{"compound": "clausthalite (PbSe)", "system": "uniaxial [110] strain of +0.8%", "method": "PET-MAD-S 1.6 (machine-learned potential)", "remark": "without LO-TO splitting", "highest zone-center phonon [cm-1]": 46, "experiment": "unstrained PbSe (Fm-3m): zone-centre TO phonon 5.4 meV (far-infrared reflection)"}
{"compound": "hexagonal close-packed Pd", "method": "EAM (force field)", "remark": "without LO-TO splitting", "highest zone-center phonon [cm-1]": 205}